Q: What does DFT (r2SCAN) give for Mo50Co30Ni20 metallic glass (remark: a learned potential made the glass)?
A: The material density is 9.698 g/cc, the mean number of nearest neighbours is 12.523, the mean bond distance is 2.677 Å and the energy of formation is 0.221 eV/atom.

Q: What does DFT (r2SCAN) give for Co61Cr26Zr13 metallic glass (remark: a learned potential made the glass)?
A: The material density is 7.85 g/cc.

Task: estimate the a learned potential result for a-Ge39Se61.
Answer: mass density ρm 4.346 g/cc, atomic number density ρ0 34.213 atoms/nm³ and mean number of nearest neighbours per atom 2.778

Task: estimate the r2SCAN+rVV10 result for amorphous 73.9Ta2O5–26.1WO3 (mol%) (remark: a learned potential made the glass).
Answer: material density 6.90 g/cc

Q: What does r2SCAN+rVV10 give for amorphous Hf70Al25La5 oxide (remark: a learned potential made the glass)?
A: The material density is 8.045 g/cc, the tensile modulus is 144.196 GPa, the mean coordination of the cations is 5.957, the mean bond distance is 2.068 Å and the energy of formation is -3.616 eV/atom.

Q: What does r2SCAN+rVV10 give for amorphous 62ZnO–31SiO2–7Al2O3 (mol%) (remark: a learned potential made the glass)?
A: The material density is 4.097 g/cc, the tensile modulus is 86.008 GPa, the mean coordination of the cations is 4.209, the mean bond distance is 1.863 Å and the energy of formation is -2.308 eV/atom.

Task: estimate the r2SCAN+rVV10 result for amorphous 35.8La2O3–19.2Al2O3–33.3HfO2–11.7Nb2O5 (mol%) (remark: a learned potential made the glass).
Answer: material density 6.115 g/cc, tensile modulus 95.898 GPa, mean coordination of the cations 6.138, mean bond distance 2.235 Å and energy of formation -3.530 eV/atom

Task: estimate the r2SCAN+rVV10 result for amorphous 51.2Ga2O3–29.5MgO–15.5ZnO–3.9In2O3 (mol%) (remark: a learned potential made the glass).
Answer: material density 5.062 g/cc, tensile modulus 115.642 GPa, mean coordination of the cations 4.660, mean bond distance 1.945 Å and energy of formation -2.108 eV/atom